Computed values

With r2SCAN, we obtain for BeGeMgTe₄ in I-4 a m_h* (harmonic average over directions) of 0.331 mₑ.
Calculations on Br₂ClY in C2/m (+0.75% biaxial strain in the (001) plane) with PET-MAD-S 1.6+D3(BJ) (machine-learned potential) (remark: without LO-TO splitting) yield an ω_max(Γ) of 261 1/cm.
With HSE06, we obtain for the Ca-Li-Y-In compound CaLiYIn in F-43m (remark: without LO-TO splitting) an ω_max(Γ) of 265 1/cm.
With PBEsol, we obtain for strontium cadmium copper arsenide (SrCdCu₂As₂) in P-3m1 a min. optical phonon freq. at Γ (imag. as negative) of 71.48 1/cm.
Calculations on magnesium cadmium zinc oxide (MgCd₂Zn₂O₅) in Imm2 with r2SCAN yield a D_calc of 5.684 g/cc, an average nearest-neighbor distance ⟨d_NN⟩ of 2.022 Å, a length of lattice vector a of 3.338 Å, a b-axis lattice constant of 3.345 Å, a cell parameter along the c axis of 24.06 Å and a ⟨d_NN⟩ (O site, 4-fold coordination) of 2.063 Å.
Calculations on MgMoO₆Te in P312 (on the lattice of MgMnTeO6) with r2SCAN yield a computed band gap of 0.67 eV.
Calculations on cesium potassium palladium germanide (CsKPdGe₂) in P-6m2 (-1% biaxial strain in the (10-10) plane) with r2SCAN yield a min. optical phonon freq. at Γ (imag. as negative) of 11.03 1/cm.
Calculations on Cd₃SeTe₅Zn₃ in P3m1 with HSE06 (remark: without LO-TO splitting) yield an ω_max(Γ) of 218 1/cm.
Calculations on Lu₂SbTe in R3m (on the lattice of Y2SbTe) with optB88-vdW yield a DOS within ~0.2 eV of E_F of 0.615 states/eV per atom and a Fermi velocity averaged over the Fermi surface of 3.402 10⁵ m/s.
Calculations on gallium aluminum phosphide (Ga₂Al₃P₅) in I-4m2 (at 3 GPa) with HISS (remark: without LO-TO splitting) yield an ω_max(Γ) of 510 1/cm.
Calculations on titanium platinum phosphide (TiPt₅P) in P4/mmm with LDA (remark: doubtful: it includes the strain energy of another functional's geometry) yield a formation energy of -0.69 eV atom⁻¹.
With PBEsol, we obtain for Cu₂HgPbS₂Se₂ in Fmm2 a computed band gap of 0.00 eV.
With PBEsol, we obtain for GeIn₂O in I-42d a bulk modulus B of 68 GPa.
With AM05, we obtain for yttrium vanadium selenide (YVSe₄) in I4₁/a (remark: doubtful: the cell is unstable against strain in DFT) a C11 of 96.02 GPa, a C12 of 56.38 GPa, a C13 of 50.28 GPa, a C33 of 79.84 GPa and a C44 of 10.74 GPa.
With Stillinger-Weber (force field), we obtain for cadmium mercury zinc telluride (Cd₂Hg₂ZnTe₅) in Imm2 a Voigt–Reuss–Hill shear modulus of 17.39 GPa, a polycrystalline Young's modulus (Hill) of 46.16 GPa, a ν_VRH of 0.327, a longitudinal wave velocity of the polycrystalline aggregate of 3.163 km s⁻¹, a transverse wave speed c_T in a polycrystalline solid of 1.604 km s⁻¹ and an elastic Debye temperature θ_D of 167.5 K.
Calculations on Al₂As₃Ga₄P₃ in P-4m2 (+4.5% uniaxial strain along [100]) with HSE06 yield a computed minimum vertical band gap of 1.680 eV.